Cd<sub>2</sub>SeTe (P3m1), Cl<sub>Te</sub> center, 1/9 substitution by r2SCAN → substitutional energy 0.04 eV
O<sub>3</sub>SnTi(010) slab (P2<sub>1</sub>/m), t<sub>film</sub> = 3.7 Å by r²SCAN+rVV10 → electron affinity 3.21 eV
Ba3Ga5 (P63/mmc) by r²SCAN+SOC → mean density of states in a window of roughly ±0.4 eV centred on E<sub>F</sub> 0.406 states/eV per atom
AgEuFSe(101) slab (P4/nmm), t<sub>film</sub> = 11.1 Å by r2SCAN (remark: doubtful) → work function φ 3.66 eV
MnNb<sub>4</sub>Ta<sub>3</sub>(110) slab (P4/mmm), t<sub>film</sub> = 4.5 Å by r2SCAN (remark: doubtful: the cells may be in different spin or electronic states, so their differences needn't come from the stated change) → mean density of states in a window of roughly ±0.2 eV centred on E<sub>F</sub> 0.995 states/eV per atom
Al<sub>6</sub>ScTi (P4/mmm), Sc<sub>Al</sub><sup>0</sup> center (next to 8 Al and 4 Ti), 32-atom supercell by PBEsol+DMFT → long-time d-shell moment in the paramagnet (maximum over sites) 0.152 μ_B, maximum short-time (τ = 0) d-shell moment 1.655 μ_B
CrCsSe<sub>2</sub> (R-3m) by PBEsol → lowest zone-centre optic mode frequency (negative when imaginary) 61.51 cm-1
MnNi<sub>2</sub>O<sub>9</sub>Sr<sub>3</sub> (P-3m1) by PET-OMat-S (machine-learned potential) (remark: doubtful: the cell and its end members may not have kept one structure) → E<sub>mix</sub> (ref. SrNiO<sub>3</sub> and SrMnO<sub>3</sub>, both Pm-3m) -15.49 meV atom⁻¹